formula & symmetry & case & method & result \\
\hline
W-Pt-Ni compound WPtNi & No. 107 & (1 1 0)-oriented surface, 5.8 Å film & DFT-r2SCAN & average DOS within approximately ±0.2 eV of the Fermi level 0.921 states/eV per atom \\
V-Mo compound V$_3$Mo$_4$ & No. 139 & (1 0 0)-oriented surface, 7.6 Å film & DFT-PBEsol & average DOS within approximately ±0.2 eV of the Fermi level 1.002 states/eV per atom \\
Ti-Pt-Cu compound TiPtCu$_2$ & No. 11 & - & EAM (force field) & bulk modulus B 139 GPa \\
cesium lead fluoride (Cs$_2$PbF$_6$) & No. 164 & (11$\bar{2}$0)-oriented surface, 9.6 Å film & DFT-PBEsol & surface energy σ 0.24 J m⁻² \\